Calculated properties

crystal & space group & case & functional & remark & result \\
\hline
amorphous In-Zn oxide (In:Zn = 1:5) & - & Zn atom (bonded to 5 O; 3.81 Å from the defect) at an O vacancy with one H 2.2 Å away (charge -1; as H on metal; the missing O was bonded to 4 Zn; the metals nearest to the vacant site are Zn at 1.6 Å, Zn at 1.6 Å, Zn at 1.9 Å, Zn at 2.3 Å and Zn at 3.4 Å) & r²SCAN & such values missed their lab check; a learned potential made the glass; it may ionize in a larger cell; metals trap two of the electrons, and in HSE06 such forms are almost never as stable as charge +1; the sign means little, as η is near 1 & ⁶⁷Zn quadrupolar coupling constant C_Q -7.7 MHz; asymmetry parameter η of the electric field gradient tensor 0.91 \\
shorted FeCAP made of (001)-oriented Pca21 ZrO$_2$ and Mo(110) electrodes & - & 8 cation planes thick, bcc Mo strained to fit the film, abrupt single-domain model, polarization counted from cubic fluorite, with 1 O removed for each outermost cation at its top interface, polarized toward the top interface & RPBE on r2SCAN+rVV10 geometries & not checked against measurements & normal component of the electric field within the film (negative if directed against the polarisation) -4.3 MV/cm \\
hexagonal lanthanum oxide & P-3m1, #164 & complex of hafnium incorporated on the lanthanum sublattice and a lanthanum monovacancy, charge -3, spin 1/2, about C1 symmetry, nucleus: La with 7 O at 2.39 to 2.74 Å, 3.88 Å from the atom with the most spin & r2SCAN on HSE06 geometries & not fully relaxed; probably depends on the cell's size; the isotropic part lacks core polarization & ¹³⁹La Fermi contact hyperfine coupling 10.1 MHz; ¹³⁹La dipolar hyperfine term A$_{dip}$ (A∥ = A$_{iso}$ + 2A_dip) 7.33 MHz \\
GaN(10-10), with one F on each top Ga and one H on each top N, after replacing 4.1 N per nm² by 3 F each & - & reaction N(surface) + 3/2 F2(g) → 3 F(surface) + 1/2 N2(g), 0.99 nm² cell & RPBE//r2SCAN+rVV10 & not checked against measurements & ΔE$_r$ averaged over coverage from 0 to this value -8.03 eV \\
InGaZnO$_4$ (IGZO) & P2/m, #10 & complex of lithium incorporated on the zinc sublattice and nitrogen incorporated on the oxygen sublattice, with an ordered cation distribution, O site with local environment 2 Ga + 2 Zn, mean neighbour distance 2.03 Å, net spin moment 2 μB when the charge is +2 and 1 μB when it is +1, in a metastable geometry when it is +1 & DD-r2SCAN & one charge is never the lowest (negative U); one vibration describes it poorly; such barriers missed their lab check, and real ones can be far lower & classical e⁻ capture barrier (CCD curve crossing, q$_{initial}$ = +2) 0.09 eV; E$_b$ (Marcus), electron capture, q = +2 0.07 eV; ΔE$_b$ for h⁺ capture (Marcus), initial charge state +1 0.01 eV \\
gaseous SnH2(NCMe) & - & name: (acetonitrile)dihydridotin & G0W0@ωB97X-D3(BJ)//ωB97X-D3(BJ) & not checked against measurements & IE of occupied level 8, numbered from the top with degenerate levels merged 18.5 eV; IE of occupied level 9, numbered from the top with degenerate levels merged 26.0 eV; IE of occupied level 10, numbered from the top with degenerate levels merged 29.9 eV \\
bare (111)-oriented platinum surface & - & C atom (in C5H16NSi2; bonded to 3 H and Si; one of 5 alike) of reacted SiMe3(NHSiMe3) (split into C5H16NSi2 (on Pt) and CH3 (on Pt)), θ = 0.94 nm⁻² & r2SCAN ΔSCF on r2SCAN+rVV10 geometries & not checked against measurements; other products may be lower & core-level C 1s binding-energy shift (relative to C bonded to 3 H and Si in gaseous SiMe3(NHSiMe3), after adding the adsorbate-free surface's work function) -0.24 eV; initial-state part of the C 1s shift (relative to C bonded to 3 H and Si in gaseous SiMe3(NHSiMe3), after adding the adsorbate-free surface's work function) 1.71 eV; final-state (screening) part of the C 1s shift (relative to C bonded to 3 H and Si in gaseous SiMe3(NHSiMe3), after adding the adsorbate-free surface's work function) -1.95 eV \\
initially bare Si(100), with buckled dimers (p(2×2)), after adding 13.5 F per nm² & - & one impact of a neutral 50 eV Ar atom, incident at 55° from the normal, on a line that passes 1.98 Å from F 1.0 Å above the top and 0.81 Å from F 0.9 Å above the top, slab at 0 K, at the moment of the greatest force on the projectile & PBEsol on r2SCAN geometries & not checked against measurements; one trajectory, not a mean & system potential energy measured from that of the unperturbed target and the free projectile 12.70 eV \\